r²SCAN+rVV10 gives free-standing TiO2 in the rutile structure (P42/mnm, (110) slab, thickness = 6 cation layers) (2x1 cell, bare film, Gd-doped at 2 Ti sites with 1 O vacancy, cell area 38 Å², dopants in the 2nd cation layer) (remark: this method missed its lab check) a seg. energy w.r.t. mid-slab (favorable if negative) of -0.235 eV per Gd.